rev-vdW-DF2 run on dissociation of Al(Me-amd)(CH3)* into Al(Me-amd)* and CH3* on Al/Sc-terminated Al3Sc(111), Me-amd: N,N'-dimethylacetamidinate finished: Al-C bond length in the transition state (breaking bond) = 2.48 Å, imaginary frequency of the transition state (magnitude, rigid slab) = 111 1/cm, net Bader charge of the adsorbate at the transition state = -0.70 e, ZPE difference between transition state and initial state = -0.03 eV
RPBE run on O grain-boundary diffusion in the Σ = 11 (113)[1-10] symmetric tilt GB of FCC Cu (remark: the same calculation in r2SCAN missed its lab check) finished: energy of substitutional O above the most favourable O configuration there = 0.40 eV, E(O_i) − E(most stable O state there) = 0.00 eV
ωB97X-D3(BJ) run on gaseous Ni(CO)3(OH2), name: aquatricarbonylnickel finished: distance from the Ni centre to the nearest ligand C atom = 1.801 Å, longest center-to-ligand Ni–C distance = 1.808 Å, distance between the central Ni atom and a coordinating O atom = 2.283 Å, smallest C–Ni–C valence angle = 114 degrees, largest carbon–nickel–carbon bond angle = 115 degrees, narrowest C–Ni–O angle = 103 degrees
PBE0-D3(BJ)//ωB97X-D3(BJ) run on gaseous FeI2(CO)2⁻, quartet, anion of: dicarbonyldiiodoiron finished: E_elec(S = 1/2) − E_elec(S = 3/2) = 0.40 eV
ωB97M-V//r²SCAN+rVV10 run on Si(100)-(2×1):Cl with one Cl per dimer atom, reaction HfCl4 → HfCl3* + Cl* (opening one of the surface's Si-Si bonds), 1.18 nm² cell (remark: not checked against measurements) finished: reaction energy with the products still adsorbed, referenced to the separated reactants = 1.60 eV
r²SCAN + T-matrix and Boltzmann transport run on β-Ga2O3, Be-for-Ga substitution (Be_Ga), tetrahedral Ga site, charge -1, no free-carrier scattering, 1e20 defects/cm³ (remark: this method missed its lab check on dopants that give free carriers; the change in the bonds probably reaches beyond the atoms calculated; the longest shear waves are probably too slow) finished: average phonon-defect scattering rate at 1 THz due to the mass difference only = 0.057 ns⁻¹
ωB97X-D3(BJ) run on gaseous C2F2⁻, doublet, anion of: difluoroacetylene finished: partial charge per F atom (Hirshfeld) = -0.17 e, partial charge per C atom (Hirshfeld) = -0.33 e, Hirshfeld spin population on each F atom = 0.07, Hirshfeld spin population on each C atom = 0.43
ωB97M-V//ωB97X-D3(BJ) run on the gas-phase dissociation Zn(OiPr)2⁻ → Zn(OiPr)⁻ + OiPr (remark: not checked against measurements) finished: reaction energy for dissociation at 0 K = 2.34 eV
HSE06 on r²SCAN geometries run on InGaZnO4 (amorphous), Ga atom (bonded to 5 O at 1.82 to 2.28 Å), defect-free, quenched sample 2 (remark: such values missed their lab check; a learned potential made the glass) finished: nuclear quadrupole coupling constant C_Q of ⁷¹Ga = 23.7 MHz
RPBE//rev-vdW-DF2 run on Cp adsorbed on Hf/N-terminated HfN(100) (remark: the same calculation in rev-vdW-DF2 missed its lab check; the program warned about an electronic state) finished: ΔE_f [CH4(g)/H2(g) reference] = 5.58 eV
rev-vdW-DF2 run on H-terminated Ge(100)-(2×1) (one H per dimer atom), band of the rock of CH3 bonded to N (the highest in wavenumber of 3 such; one mode per cell) at the reacting site after the step Ge-H* + SiMe3(NMe2) → Ge-NMe2* + SiHMe3, 1.3 nm² cell (remark: the product may have lower forms) finished: harmonic frequency = 1214 1/cm
rev-vdW-DF2 on r²SCAN+rVV10 geometries run on amorphous SiO2 with one OH group to six Si (modelled as Si36O75H6), reaction Si-OH + HF → Si-F + H2O of one molecule with one Si-OH bond, at one 1.62 Å bond picked for a low transition state, with the attacked Si bonded to 4 O, and the leaving O to 1 H and 1 Si at an angle of 122° to the bond (remark: barely checked against measurements; the glass is a bond-switching model; probably about 0.2 eV too low, to judge by coupled cluster on molecules; the highest of 2 saddles) finished: barrier height from the molecule's lowest-energy configuration adjacent to the bond = 0.87 eV